Q³ α-cristobalite SiO$_{2}$(101) surface (4.9 SiOH nm⁻²), band of the O-H stretch of OH bonded to Hf (the highest in wavenumber of 3 such; one mode per cell) at the reacting site after the step O-HfCl(OH)2* + H2O → O-Hf(OH)3* + HCl (earlier: HfCl4 binds at O-H and loses Cl as HCl, then H2O replaces the grafted group's Cl with OH, releasing HCl (twice)), cell covering 1.6 square nanometres by rev-vdW-DF2 (remark: such values missed their lab check in r2SCAN+rVV10; the product may have lower forms) → harmonic wavenumber 3804 cm-1